Si(100)-(2×1) slab fully H-capped at the dimers, one H per dimer atom, etch step (*Si)2(*SiH)Si(OH) + H2O2(g) → (*Si)2Si(OH)2 + *SiH(OH) (H2O2 breaking the Si-Si dimer bond), simulation cell with a 1.18 nm² cross-section parallel to the surface; RPBE//r2SCAN+rVV10 (remark: not checked against measurements); adsorption energy of the unreacted molecule (negative = exothermic) -0.06 eV; E(product) − E(separated reactants) -4.44 eV